First-principles data

## MgCd5Y3Ag3 (Imm2)
DFT-LDA results
remark: doubtful: it includes the strain energy of another functional's geometry
Mg₂YAg–Cd₂YAg mixing energy (F4̄3m endmembers as reference): 0.836 meV atom⁻¹